DFT results

N vacancy near the interface of Si3N4 on the polar faces of GaN, 3.9 Å deep in GaN from interface 1, the Ga-polar (0001) face of GaN in contact with Si3N4, 4-fold Ga coordinated by r2SCAN (remark: one site in one model; shallow levels aren't counted) => thermodynamically stable charge state for EF at the GaN valence band maximum 1 e, stable charge state at the CBM of GaN 0.00 e
V_O near the SiO2/GaN(1-100) interface, distance to interface 2 = 2.2 Å, in a-SiO2, Si coordination number 2 by HSE06 (remark: one site in one model; shallow levels aren't counted) => thermodynamically stable charge state for EF at the GaN valence band maximum 2 e, stable charge state at the CBM of GaN 0.00 e